When intact adsorbed ZrCl4 on amorphous SiO₂ with 4.1 F atoms/nm² (coverage 0.69 per nm²) is calculated with r2SCAN on r2SCAN+rVV10 geometries (remark: one small patch, and a learned potential made the glass; the surface is metastable, as it has a lower form), the ΔE_vac (adsorbate-covered minus adsorbate-free surface) is 0.08 eV.
When reacted H2O2 (split into HO2 (on Ga) and H (on N)) on clean GaN(101̄0) (coverage 1.01 per nm²) is calculated with r2SCAN on r2SCAN+rVV10 geometries (remark: other products may be lower), the ΔE_vac (adsorbate-covered minus adsorbate-free surface) is 0.13 eV.